Simulation summary

crystal, space group, functional, formation energy per atom [eV/atom]
CuAuCrO5, P21/m, r2SCAN+U, -1.04
CaHf5Pd, "P2/m, No. 10", r²SCAN, -0.15
Cu2AuGe, Pmn21, r²SCAN, 0.07
GaGe, "Imm2, No. 44", r²SCAN, 0.07
Mn5TeCl9, "P21/c, No. 14", r2SCAN+rVV10, -1.51
Ba2In2SnN4, "P4/mmm, No. 123", r²SCAN, -0.34
Y2ZnAs2Se, "R3m, No. 160", r2SCAN+rVV10, -1.49
Ti2O, "P42/mnm, No. 136", r²SCAN, -1.93